| Formula | Symmetry | Case | Functional | Remark | Result |
|---|---|---|---|---|---|
| P substitution for Ni at the (011) TB in MnP-type NiSi | - | one solute atom per 0.66 nm² | RPBE | not checked against measurements | E_seg at the most stable segregation site, relative to a substitutional site in bulk NiSi (negative if bound) -0.35 eV |
| an isolated pair of neutral Sr and Cs atoms | - | lowest electronic state found, spin-unrestricted | scalar-relativistic r²SCAN | - | total spin squared ⟨S²⟩ at an interatomic distance of 0.8 Å 0.76; total spin squared ⟨S²⟩ at an interatomic distance of 0.9 Å 0.76; total spin squared ⟨S²⟩ at an interatomic distance of 1 Å 0.76; total spin squared ⟨S²⟩ at an interatomic distance of 1.1 Å 0.76; total spin squared ⟨S²⟩ at an interatomic distance of 1.2 Å 0.76; total spin squared ⟨S²⟩ at an interatomic distance of 1.3 Å 0.82 |
| an isolated pair of neutral Ni and Re atoms | - | lowest electronic state found, relative to the separate atoms | scalar-relativistic MP2 | not checked against measurements; lacks spin-orbit coupling, which matters here; less sure, as one determinant describes the pair poorly | energy relative to the separated atoms at R = 1 Å 140.4 eV; energy relative to the separated atoms at R = 1.8 Å 0.473 eV; energy relative to the separated atoms at R = 2 Å -0.552 eV |
| Ru(101̄5)-mediated conversion of Ru(acac)(CO)* to Ru(CO)* and acac* | - | acac: acetylacetonate | rev-vdW-DF2 | the barrier may be too low, as DFT didn't follow the whole path | length of the breaking Ru-O bond in the transition state 2.80 Å; magnitude of the TS imaginary frequency with the slab atoms held fixed 60 cm⁻¹; total net Bader charge of the adsorbed species in the TS geometry -1.08 e; ZPE correction to the forward barrier -0.01 eV |
| H interstitial in a Ti₃AlC(001)/monoclinic HfO₂(001)/Ti₃AlC(001) stack | - | 4.1 Å inside the electrode from interface 1, 7.5×10¹³ per cm² | r²SCAN | one site in one model; not checked against measurements | E_form (E_F = electrode Fermi level, μ referenced to molecular H₂) -0.01 eV |
| aqueous conversion of [Co(C2H2N3)(H2O)5]⁺ (octahedral, quartet, ligand bound by 1 ring N) to [Co(C2H2N3)(H2O)4]⁺ (trigonal bipyramidal, quartet, ligand bound by 1 ring N) | - | balanced by liquid water; ligand, in any protonation state: 1,2,3-triazole | r²SCAN-D4/SMD//B3LYP-D4 with no outer waters | not checked against measurements | ΔG° at 25 °C 12.7 kJ mol⁻¹ |
| reaction CoCp(CO)* → Co(Cp)* + CO* on Co(0001) | - | - | rev-vdW-DF2 | this method puts whole depositions too far uphill | reaction energy relative to isolated adsorbed species, without coadsorbate interactions 0.20 eV |
| 5-cation-layer brookite TiO₂(100) slab in vacuum | - | indexed on a 9.2 × 5.4 × 5.1 Å cell, bare | r²SCAN+rVV10 | not checked against measurements; the k-mesh can miss a band edge | depth of the bulk conduction band minimum below the higher of the two surface vacuum levels 5.47 eV; E_vac − E_CBM(bulk) at the face with the lower vacuum level 5.31 eV |
| the reaction Ir(cod)* + O* → Ir* + cyclo[CH(O)CH2CH2CHCHCH2CH2CH]* on Ir(111) | - | cod: 1,5-cyclooctadiene | harmonic transition-state theory on r²SCAN+rVV10//rev-vdW-DF2 | the same calculation in rev-vdW-DF2 missed its lab check on barriers; only an estimate, as no saddle converged | log10 k_fwd (s⁻¹ per site, unit coverages) at 200 °C -20.4; log10 k_fwd (s⁻¹ per site, unit coverages) at 300 °C -14.7; log10 k_fwd (s⁻¹ per site, unit coverages) at 400 °C -10.7; log10 k_b (s⁻¹ per site, unit coverages) at 300 °C 0.1 |
| gaseous TiF4(SMe2) | - | name: (dimethyl sulfide)tetrafluorotitanium | r²SCAN-D4//ωB97X-D3(BJ) | not checked against measurements | vertical IE 9.74 eV; adiabatic IE to a weakly bound cationic complex of fragments 8.71 eV; electron affinity at the fixed neutral geometry 0.38 eV; AEA 0.86 eV; VDE of the anion 1.56 eV |
| bare TiN(100) | - | reaction Ru(dmbd)(CO)3 → Ru(dmbd)(CO)2* + CO* (Ru(dmbd)(CO)3 = tricarbonyl(2,3-dimethylbutadiene)ruthenium) at a full inhibitor layer of ethanol (bound by EtOH → C2H5O* + ½ H2; 6.7 per nm²), less one molecule per cell,, 1.78 nm² cell | rev-vdW-DF2//r²SCAN+rVV10 | not checked against measurements; its electronic state is in doubt | activation barrier from the adsorbed state 2.14 eV |
| In-Ga-Zn oxide (amorphous, 1:3:2 metal atomic ratio) | - | O atom (bonded to 1 In and 3 Zn; 3.32 Å from the defect) at interstitial H (charge -1; as a hydroxyl; nearest metals Ga at 2.4 Å, Ga at 2.5 Å, Zn at 2.6 Å, Zn at 2.7 Å and In at 2.8 Å) | r²SCAN | such values missed their lab check; a learned potential made the glass; metals trap two of the electrons, and in HSE06 such forms are almost never as stable as charge +1 | ¹⁷O C_Q 2.88 MHz; electric field gradient asymmetry parameter 0.53 |
| dissociation of aqueous [Sb(C₄H₄O₆)(OH)(H₂O)] into [Sb(C₄H₃O₆)(OH)]⁻, H⁺ and H₂O | - | ligand, in any protonation state: L-tartrate | r²SCAN-D4/SMD//B3LYP-D4 with no outer waters and a literature proton hydration energy | the same calculation in ωB97M-V/SMD missed its lab check; the method's mean absolute error on like measurements is 4.0 log units | −log K_a at 25 °C 3.6 |
| Sc₃P | Pnma | r2SCAN structure, axes c < a < b | LAK | - | G/A (ballistic) across (001) 0.0888 ×10¹⁵ S/m²; G/A (ballistic) across (100) 0.100 ×10¹⁵ S/m²; G/A (ballistic) across (010) 0.150 ×10¹⁵ S/m²; G/A (ballistic) across (110) 0.123 ×10¹⁵ S/m²; G/A (ballistic) across (101) 0.0977 ×10¹⁵ S/m²; G/A (ballistic) across (011) 0.118 ×10¹⁵ S/m² |
| In-Ga-Zn oxide (amorphous, 4:2:3 metal atomic ratio) | - | O atom (bonded to 1 In, 2 Ga and 1 Zn; to 1 In and 2 Ga without the defect; 3.68 Å from the defect) at interstitial H (charge -1; as a hydroxyl; nearest metals Ga at 2.4 Å, Zn at 2.6 Å, Zn at 2.8 Å, In at 2.9 Å and Ga at 3.0 Å) | LAK on r²SCAN geometries | such values missed their lab check; a learned potential made the glass; metals trap two of the electrons, and in HSE06 such forms are almost never as stable as charge +1 | ¹⁷O C_Q 2.40 MHz |
| elemental silicon | Fd3̄m | ordered alloy formed by replacing 1 out of every 32 Si atoms with C, neutral Si31C cell of symmetry I-43m, in tension along [111], other stresses relaxed | r²SCAN | past the peak, where the crystal may have given way | transverse strain perpendicular to the loading direction and to [11̄0] at 13.1% tensile strain -1.4 % |